Calculated properties

Task: estimate the PBEsol result for monoclinic Cu7 Ni1 (C2/m, no. 12).
Answer: lattice parameter a 8.712 Å, unit-cell edge length b 5.043 Å, unit cell dimension c 4.349 Å, crystallographic density Dx 9.271 g/cm^3, mean NN distance 2.506 Å and cell angle beta (conventional cell) 109.3 deg

Task: estimate the PBEsol result for InMnO3 (P63/mmc) (-2.4% biaxial strain in the (0001) plane) (remark: not the ground state).
Answer: lattice parameter a 3.285 Å, unit cell dimension c 12.00 Å, crystallographic density Dx 6.447 g/cm^3, mean NN distance 1.969 Å, shortest O–X distance (X in the first shell) 1.897 Å and first-shell O bond distance (max.) 1.938 Å

Q: What does r2SCAN give for trigonal Hf2 N3 V1 (P-3m1, no. 164) (biaxial ε∥ = +2.4%, (11-20) plane)?
A: The lattice parameter a is 3.186 Å, the unit cell dimension c is 15.27 Å, the crystallographic density Dx is 11.40 g/cm^3, the mean NN distance is 2.173 Å, the shortest V–X distance (X in the first shell) is 2.027 Å and the perpendicular strain ε⊥ along the (11-20) normal is -2.155 %.

Q: What does PBEsol give for tetragonal Cu2 Ga1 Mn1 Te4 (I-4, no. 82)?
A: The lattice parameter a is 5.939 Å, the unit cell dimension c is 11.99 Å, the crystallographic density Dx is 5.987 g/cm^3, the mean NN distance is 2.557 Å, the shortest Ga–X distance (X in the first shell) is 2.638 Å and the first-shell Ga bond distance (max.) is 2.638 Å.

Task: estimate the PBE+D3(BJ) result for monoclinic Cr1 S4 V1 (P2/m, no. 10).
Answer: lattice parameter a 5.419 Å, unit-cell edge length b 3.198 Å, unit cell dimension c 5.580 Å, crystallographic density Dx 3.970 g/cm^3, mean NN distance 2.318 Å and cell angle beta (conventional cell) 90.24 deg

Task: estimate the PBEsol result for rhombohedral C8 Si7 Sn1 (R3m, no. 160).
Answer: lattice parameter a 3.140 Å, unit cell dimension c 61.85 Å, crystallographic density Dx 3.880 g/cm^3 and mean NN distance 1.894 Å

In experiments on LaAlO3 (perovskite, R-3c), the density is 6.532 g/cm³ (from unit-cell volume).
Q: What does PBEsol give for LaAlO3 (I4/mcm)?
A: The lattice parameter a is 5.329 Å, the unit cell dimension c is 7.593 Å, the crystallographic density Dx is 6.588 g/cm^3 and the mean NN distance is 2.022 Å.

As measured, unstrained AlCu (η, C2/m) has a density of 5.31 g/cm³.
Task: estimate the LDA result for η2-AlCu (biaxial ε∥ = -1.2%, (001) plane).
Answer: lattice parameter a 11.70 Å, unit-cell edge length b 3.975 Å, unit cell dimension c 6.805 Å, crystallographic density Dx 5.750 g/cm^3, mean NN distance 2.410 Å and shortest Al–X distance (X in the first shell) 2.345 Å